Zr3Co3GaSi2 [Pnma], (121) surface
functional: DFT (r2SCAN)
vacuum work function: 4.08 eV

FeAlRh2O6 [R3, rhombohedral]
functional: r2SCAN+U
crystallographic density Dx: 6.40 g/cm3
ΔE vs. competing phases: 29 meV atom⁻¹

LiFeP2O7 [P21/m]
functional: r2SCAN+U
formation enthalpy: -2.21 eV atom⁻¹

Ta2Mo2C3 [P4/nmm], (001) surface
functional: DFT (r2SCAN)
vacuum work function: 3.41 eV

PrMn2GeSi [I4mm]
functional: DFT (r2SCAN)
shear modulus G: 62 GPa
E-modulus: 150 GPa

NbTe5 [Cmcm, orthorhombic]
functional: r2SCAN+rVV10
net magnetic moment μ: 0.00 Bohr magnetons per atom

ZrNb2Fe4Co [R3m, rhombohedral], (21-31) surface
functional: DFT (r2SCAN)
surface formation energy: 2.58 J m⁻²

NiP2Se7 [C2/m, monoclinic]
functional: r2SCAN+rVV10
formation enthalpy: -0.07 eV atom⁻¹

LaSc2NbS6 [R-3m, rhombohedral]
functional: r2SCAN+rVV10
formation enthalpy: -1.78 eV atom⁻¹

Cs3SI [Pnma, orthorhombic]
functional: DFT (r2SCAN)
formation enthalpy: -1.40 eV atom⁻¹

Fe2Ti8O19 [C2/m, monoclinic]
functional: r2SCAN+U
site magnetic moment (max.): 3.88 μB
magnetisation μ0M: 0.00 T
E(lowest non-FM order) − E(FM): -127 meV per magnetic atom

KBa2RuNb2O9 [P-3m1, trigonal], (10-10) surface
functional: DFT (r2SCAN)
surface formation energy: 1.22 J m⁻²

Ag5Co3F14 [R-3m]
functional: DFT (r2SCAN)
crystallographic density Dx: 5.48 g/cm3
cohesive energy Ec: 3.61 eV atom⁻¹
N(EF): 0.231 per eV per atom

AlHf2O3 [P1, triclinic]
functional: DFT (r2SCAN)
formation enthalpy: -2.87 eV atom⁻¹

MgAl3O [P3m1, trigonal], NSP calculation
functional: DFT (r2SCAN)
mean atomic volume: 13.8 A^3/atom

Al3RhO6 [R-3, rhombohedral]
functional: r2SCAN+rVV10
mean atomic volume: 9.3 A^3/atom